Simulation summary

- hexagonal boron nitride, Si-vacancy pair (Si$_{\mathrm{B}}$–V$_{\mathrm{B}}$), at the measured lattice, charge 0, atom: Si with 3 N at 1.78 to 1.85 Å and 1 B at 2.00 Å, part of the defect: r2SCAN ΔSCF (remark: such values missed their lab check; the frozen core may make Si's shifts 10 to 20% too large) core-level Si 2p binding-energy shift (relative to Si on B's site at charge +1) -2.02 eV, initial-state part of the Si 2p shift (relative to Si on B's site at charge +1) -1.41 eV, final-state (screening) part of the Si 2p shift (relative to Si on B's site at charge +1) -0.61 eV
- amorphous In-Ga oxide (In:Ga = 1:1), O atom (of those within 4 Å) whose 1s level changes most at an O vacancy (charge +2): r2SCAN with a full core hole (remark: such values missed their lab check; a learned potential made the glass; some sites aren't minima in HSE06; some sites include a lasting rearrangement of the glass) shift of the onset of the O K-edge absorption (relative to the same atom without the defect, mean over the 10 sites where it's bonded to 2 In and 1 Ga) -0.17 eV, shift of the onset of the O K-edge absorption (relative to the same atom without the defect, mean over the 3 sites where it's bonded to 2 In and 2 Ga) 0.19 eV, shift of the onset of the O K-edge absorption (relative to the same atom without the defect, mean over the 3 sites where it's bonded to 3 In) -0.39 eV, shift of the onset of the O K-edge absorption (relative to the same atom without the defect, mean over the 9 sites where it's bonded to 3 In and 1 Ga) 0.13 eV, shift of the onset of the O K-edge absorption (relative to the same atom without the defect, mean over the 3 sites where it's bonded to 4 In) 0.17 eV, shift of the onset of the O K-edge absorption (relative to the same atom without the defect, mean over the 9 sites where it's bonded to 1 In and 2 Ga) -0.03 eV
- nickel disilicide(375) surface, fluorite-type, no reconstruction, stepped surface with (111) terraces ending in a full Si-Ni-Si layer, edge termination ranked third in stability by PBEsol at the midpoint of the chemical potential range, minimum coordination number 4 (on Ni), Si-deficient by 1 atom per period with respect to the crystal and its terraces: RPBE on rescaled PBEsol geometries (remark: not checked against measurements) surface energy (chemical potentials midway between the pure elements' limits) 1.07 J/m2
- surface reaction ZnCl$_2$_ads → ZnCl_ads + Cl_ads on single-crystal W(110): r2SCAN+rVV10//rev-vdW-DF2 (remark: this method puts whole depositions too far uphill) reaction energy (each species adsorbed separately) -0.86 eV
- molybdenum in No. 229, Mn_Mo-N_i pair, 108-site supercell, pair separation 2.16 Å, 4 common host neighbors, N coordinated by 5 Mo: r²SCAN change in the relaxation volume on pairing 0.4 Å³, largest displacement of a host atom 0.35 Å, Bader charge of Mn 0.43 e, shortest Mn-Mo distance 2.77 Å, displacement of Mn off the lattice site 0.08 Å, Bader charge of N -1.51 e
- hafnon (hafnium silicate), Si-Y pair (Si$_{\mathrm{Hf}}$–Y$_{\mathrm{Hf}}$), charge 0, spin 1/2, about Cs symmetry, nucleus: Hf with 8 O at 2.08 to 2.29 Å, 4.13 Å from the atom with the most spin: HSE (remark: a lower, rearranged state exists; the isotropic part lacks core polarization) isotropic ¹⁷⁷Hf hyperfine coupling a -1.57 MHz, axial ¹⁷⁷Hf hyperfine coupling b (A∥ = a + 2b) 0.15 MHz
- amorphous In-Ga-Zn oxide (In:Ga:Zn = 1:3:6), Zn atom (bonded to 4 O and 1 H; to 4 O without the defect; 2.11 Å from the defect) at interstitial H (charge -1; as H on metal; nearest metals Zn at 1.7 Å, Ga at 1.9 Å, Zn at 2.1 Å, Ga at 2.4 Å and Zn at 2.9 Å): r²SCAN (remark: such values missed their lab check; a learned potential made the glass; usually not the lowest form at this charge) quadrupole coupling C_Q of ⁶⁷Zn -15.6 MHz, field-gradient asymmetry η 0.80
- amorphous In-Ga-Zn-O (In:Ga:Zn = 1:4:1), O atom (neighbours Ga at 1.91 Å (which has 6 O), Zn at 1.99 Å (5 O), In at 2.10 Å (6 O)), quenched structure 4, no defects: LAK ΔSCF on r2SCAN geometries (remark: not checked against measurements; a learned potential made the glass) core-level O 1s binding-energy shift (relative to its element's mean in the defect-free film) -1.02 eV
- amorphous SiO$_2$ surface with 4.1 OH groups per nm², band of the symmetric C-H stretch of CH2 bonded to two C (2 modes per cell) at the reacting site after the step O-H* + SiMe3(NC4H8) → O-SiMe2(NC4H8)* + CH4, 1.5 nm² supercell: rev-vdW-DF2 (remark: one small patch, and a learned potential made the glass; the product may have lower forms) mean length of the stretching bonds 1.103 Å
- ruthenium interstitial in amorphous Y$_2$O$_3$, most stable site in each amorphous cell, cell-averaged: PBEsol on r2SCAN geometries (remark: not checked against measurements; a learned potential made the glass) transition level above valence band (+4/+3) 0.90 eV, transition level above valence band (+3/+2) 1.32 eV, transition level above valence band (+2/0) 2.21 eV
- Sn_4 on fully CH$_3$-terminated Si(111) (one CH$_3$ on each top Si atom), non-reacted adsorption configuration: GGA-PBEsol (remark: the same calculation in r2SCAN+rVV10 missed its lab check) energy of the heaped or upright form less the flat-lying form 0.08 eV
- a-In$_2$O$_3$, In atom (bonded to 4 O; 2.94 Å from the defect) at interstitial H (charge +1; as a hydroxyl; nearest metals In at 2.4 Å, In at 2.7 Å, In at 2.8 Å, In at 2.9 Å and In at 3.7 Å): LAK on r2SCAN geometries (remark: such values missed their lab check, which had only other elements; a learned potential made the glass) quadrupole coupling C_Q of ¹¹⁵In 219 MHz
- Ruddlesden-Popper Sr$_4$Ti$_3$O$_{10}$ supercell (2 f.u.) in which Ba replaces 1 of the Sr atoms, stress-free, space group Amm2: r2SCAN+rVV10 (remark: not checked against measurements) share of O in the valence band edge 0.99, share of Ti in the conduction band edge 0.95
- atomic N adsorbed on hydroxylated MgO(111), with 13.1 bridging OH per nm², coverage 1.09 per nm², reacted: NH (with H from the surface, on O): rev-vdW-DF2//r2SCAN+rVV10 (remark: not checked against measurements; other products may be lower) reactive adsorption energy from the gas (negative if exothermic) -2.45 eV
- a-InGaZnO (In:Ga:Zn = 5:1:6) with one O atom replaced by F, threefold O site in the pristine host with Ga at 1.84 Å and In at 2.06 and 2.16 Å, E$_F$ = E$_C$, ½F$_2$ and ½O$_2$ as references: HSE06 (relaxed in HSE06) (remark: a learned potential made the glass; not checked against measurements; one site in one model; includes a lasting rearrangement of the glass) formation energy (charge +1) -1.11 eV
- α-AlF3(01-12) at its fivefold site, ligand transfer F* + AlCl(CH3)2 → Cl* + AlF(CH3)2, which hands Cl to a top Al atom (originally bonded to 5 F; already with 1 Cl in place of as many F), 1.92 nm² cell: ωB97M-V//r2SCAN+rVV10 (remark: not checked against measurements) energy of the most strongly bound state found (relative to the separated reactants) -2.71 eV
- HfO2 in Pca21, F on O's site next to N on O's site, charge -1, spin 1/2, on the O site with 3 Hf at a mean 2.10 Å and the O site with 4 Hf at a mean 2.18 Å, about C1 symmetry, nucleus: Hf with 7 O at 2.06 to 2.20 Å, 3.3 Å from the atom with the most spin: HSE (remark: this charge is never the stable one; the electron may be partly the host's own) net spin on the atom (in its Voronoi cell) 0.071 electrons, net p spin on the atom (in its PAW sphere) 0.001 electrons, net d spin on the atom (in its PAW sphere) 0.059 electrons
- the first intermediate in the aqueous cleavage of the Si-Sb bond of SiF3-SbH2 (a cluster model of antimony-doped silicon) by F⁻, 3 further explicit waters, etchant at 1 mol/L, associative path; at this point: adduct: B3LYP-D4/C-PCM Si-Sb distance (bond to the leaving group) 2.598 Å
- reactant adduct in the vapor-phase ligand-exchange step AlH$_2$(CH$_3$) + BH$_3$ → AlH$_3$ + BH$_2$CH$_3$, multiplicity = 1: PBE0-D3(BJ)//ωB97X-D3(BJ) (remark: not checked against measurements) enthalpy at 298 K relative to the separated reactants -187.5 kJ/mol
- tetragonal P42/nmc ZrO$_2$ with La and Mo substituting 12.5% and 6.25% of the cations, respectively, fully relaxed, single Zr$_{26}$La$_4$Mo$_2$O$_{64}$ SQS: r²SCAN (remark: the same calculation in r2SCAN+rVV10 missed its lab check; the tetragonal cell is distorted, and is tetragonal only on average) energy relative to the polar Pca21 phase -34.2 meV per formula unit
- C on O's site with added F near the interface of amorphous SiO2 on amorphous InGaZnO4, 5.4 Å into the amorphous InGaZnO4 from interface 1: HISS (remark: one site in one model; one charge is only metastable; includes a wider rearrangement of the stack; an unsure charge correction; the same calculation in HSE06 missed its lab check) transition level above valence band of amorphous InGaZnO4 (+5/+4) 5.56 eV
- diffusion of H on interstitial sites along the (101) twin boundary in TiSi$_2$ of C54 type, a < b < c: r²SCAN (remark: not checked against measurements) migration barrier (along [010]) 0.45 eV, migration barrier (along [-101]) 0.44 eV, migration barrier in the easiest direction minus the bulk's 0.05 eV, migration barrier in the easiest direction minus the bulk's, plus the segregation energy 0.12 eV
- the reaction SiICH2CHCH2* → CH2CHCH2* + SiI* on Co/Si-terminated CoSi2(110): harmonic transition-state theory on rev-vdW-DF2 (remark: this method missed its lab check on barriers; the surface itself rearranges) log10 of the forward rate constant in s⁻¹ (200 °C) 3.2, log10 of the forward rate constant in s⁻¹ (300 °C) 4.9, log10 of the forward rate constant in s⁻¹ (400 °C) 6.2
- dimolybdenum carbide in No. 60, ζ-Fe$_2$N prototype, lattice axes ordered a < c < b, tensile loading along [010], transverse and shear stresses relaxed: RPBE (remark: past the first instability in r2SCAN) true tensile stress (at 12.5% tensile strain) 30.3 GPa, true tensile stress (at 15% tensile strain) 32.2 GPa, true tensile stress (at 17.5% tensile strain) 32.6 GPa, true tensile stress (at 20% tensile strain) 32.3 GPa, true tensile stress (at 22.5% tensile strain) 32.3 GPa, true tensile stress (at 25% tensile strain) 32.3 GPa